Computed values

Task: estimate the r2SCAN+rVV10 result for a surface Al atom (bonded to 3 O, and to S of the adsorbate; 0.2 Å below the adsorbate-free surface's top heavy atom) beside intact adsorbed EtSH on Al2O3 (amorphous, bare surface) (coverage 0.90 per nm²) (remark: one small patch, and a learned potential made the glass; at best metastable, as a reacted form is lower).
Answer: shortest bond length Al-O 1.69 Å, longest bond length Al-O 1.80 Å and bond length Al-S (to the adsorbate) 2.43 Å